Task: estimate the r2SCAN+rVV10 result for a neutral Cr-on-Ti antisite in AgCrTiS4 (space group P2/m) (28-atom cell, from the pure elements).
Answer: defect formation enthalpy ΔHf 2.19 eV

Q: What does DFT-HSE06 give for a neutral N vacancy (V_N) in Hf2ZrN (space group #52) (32-atom supercell, referenced to the pure elements) (remark: doubtful: it includes the strain energy of another functional's geometry)?
A: The defect formation enthalpy ΔHf is 4.00 eV.

Q: What does rSCAN give for the neutral Au self-interstitial (Au_i) in YAu2Ga2 (space group #139) (25-atom supercell, referenced to the pure elements) (remark: doubtful: it includes the strain energy of another functional's geometry)?
A: The defect formation enthalpy ΔHf is 1.12 eV.

Task: estimate the DFT-PBEsol result for neutral antisite Ir on the Zr sublattice (Ir_Zr) in Zr3IrCoNiAl3 (space group #143) (27-atom supercell, referenced to the pure elements).
Answer: defect formation enthalpy ΔHf 1.46 eV

Q: What does GAM give for a neutral Fe vacancy in CaFeO2Cl (space group C2/m) (30-atom cell, from the pure elements) (remark: not the ground state; doubtful: it includes the strain energy of another functional's geometry)?
A: The defect formation enthalpy ΔHf is 3.83 eV.

Task: estimate the rMS-RPBEl result for neutral antisite Cl on the Br sublattice (Cl_Br) (site 1 of 2) in SbBrCl3 (space group #1) (30-atom supercell, referenced to the pure elements) (remark: doubtful: it includes the strain energy of another functional's geometry).
Answer: defect formation enthalpy ΔHf -0.37 eV

Task: estimate the PET-OMat-S (machine-learned potential) result for a neutral Ti-on-Mn antisite in TiMo2Mn (space group F-43m) (32-atom cell, from the pure elements).
Answer: defect formation enthalpy ΔHf 0.26 eV

Task: estimate the DFT-HSE06 result for neutral H at an interstitial site (H_i) in CsNaHgS2 (space group #12) (30-atom supercell, referenced to the pure elements) (remark: doubtful: it includes the strain energy of another functional's geometry).
Answer: defect formation enthalpy ΔHf 1.37 eV

Task: estimate the DFT-r2SCAN result for a neutral Al vacancy (V_Al) (9-fold site) in BaAuAl6 (space group #123) (32-atom supercell, referenced to the pure elements).
Answer: defect formation enthalpy ΔHf 1.53 eV

Task: estimate the DFT-PBEsol result for a neutral Sr vacancy in SrAgCuGe2 (space group I-4m2) (25-atom cell, from the pure elements).
Answer: defect formation enthalpy ΔHf 3.82 eV

Task: estimate the DFT-HSE06 result for a neutral Sn vacancy (V_Sn) in Rb2ThSnS4 (space group #10) (32-atom supercell, referenced to the pure elements) (remark: doubtful: it includes the strain energy of another functional's geometry).
Answer: defect formation enthalpy ΔHf 1.70 eV

Q: What does DFT-HSE06 give for a neutral Al vacancy (next to 3 As and 1 Sb) in In5Al2As4Sb3 (space group Cm) (28-atom cell, from the pure elements) (remark: doubtful: it includes the strain energy of another functional's geometry)?
A: The defect formation enthalpy ΔHf is 3.71 eV.

Task: estimate the PET-MAD-S 1.6 (machine-learned potential) result for a neutral Ba vacancy (V_Ba) in BaAu2GaSi (space group #129) (30-atom supercell, referenced to the pure elements).
Answer: defect formation enthalpy ΔHf 3.72 eV

Q: What does DFT-PBEsol give for neutral antisite B on the P sublattice (B_P) (next to 2 B) in Ga3BNP3 (space group #38) (32-atom supercell, referenced to the pure elements)?
A: The defect formation enthalpy ΔHf is 3.01 eV.

Q: What does DFT-HSE06 give for a neutral Si vacancy (V_Si) (site 1 of 2) in ordered Sn0.6Si0.4 (space group #74) (30-atom supercell, Sn-rich conditions) (remark: doubtful: it includes the strain energy of another functional's geometry)?
A: The defect formation enthalpy ΔHf is 1.32 eV.

Task: estimate the PET-OMat-S (machine-learned potential) result for a neutral Sr vacancy in SrGeN2 (space group P21/c) (32-atom cell, from the pure elements).
Answer: defect formation enthalpy ΔHf 5.32 eV